Simulation summary

| Crystal | System | Theory | Remark | Result |
|---|---|---|---|---|
| Ga vacancy near the interface between Al2O3 and Ga-terminated GaAs(001) | 3.2 Å deep in GaAs, measured from interface 1 (upper cation-terminated (001) face of GaAs against Al2O3), 4 As neighbours | HISS | one site in one model; includes a wider rearrangement of the stack; the defect moves or rebonds away from this site; not converged with the cell's size; the same calculation in HSE06 missed its lab check | transition level above valence band of GaAs (+3/+1) 0.42 eV; transition level above valence band of GaAs (+1/-3) 1.21 eV |
| an As vacancy near the interface of HfO2 on GaAs(110) | 0.9 Å into the GaAs from interface 1, the upper (110) face of GaAs against HfO2, at a site bonded to 3 Ga + 1 Hf | HSE | one site in one model; includes a wider rearrangement of the stack; the defect moves or rebonds away from this site; not converged with the cell's size; this method missed its lab check | transition level above valence band of GaAs (-1/-3) 1.04 eV; transition level below conduction band of GaAs (-1/-3) 0.21 eV; transition level above valence band of amorphous HfO2 (-1/-3) 4.53 eV; transition level below conduction band of amorphous HfO2 (-1/-3) 1.03 eV |